Calculated properties

At the transition-state theory on r²SCAN+rVV10 level, the reaction Ru(PhEt)(Et-chd) → Ru(Et-chd)* + PhEt* (Ru(PhEt)(Et-chd) = (1-ethyl-1,4-cyclohexadiene)(ethylbenzene)ruthenium) on bare Cu(111) slab (1.48 nm² surface unit cell, gas-phase pressure of 10 Pa) (remark: this method missed its lab check on sticking probabilities; the saddle may be that of another motion) shows a Arrhenius activation energy of the reaction from the adsorbed state (250 °C) of 0.83 eV, a log10 of the prefactor of the reaction from the adsorbed state in s⁻¹ (250 °C) of 12.7, a log10 of the rate constant of the reaction from the adsorbed state in s⁻¹ (250 °C) of 4.7, a log10 of the reverse rate constant in s⁻¹ (250 °C) of 0.1 and a log10 of the forward rate per site in s⁻¹, ignoring the reverse reaction (250 °C) of 3.0.